First-principles data

* inward migration of N at the IrSi(011) surface with Si termination, lattice setting b < a < c, most weakly held atom of the N overlayer at 5.1 × 10¹⁴ atoms/cm² (4 per cell), the remaining atoms left on the surface, initial state the most stable site at depth ≤ 2.15 Å, final state the most stable site at depth 2.15–4.3 Å: rev-vdW-DF2 (remark: not checked against measurements; the layer reconstructs the surface, and other reconstructions may be lower; a whole plane shifted sideways, so it may depend on the slab's size; metastable, as a structure with another adatom moved lies lower) overall ΔE‡ (no ZPE correction) 1.56 eV, ZPE correction to Ea -0.05 eV, attempt frequency ν0 (T = 300 °C) 1.1e+13 s⁻¹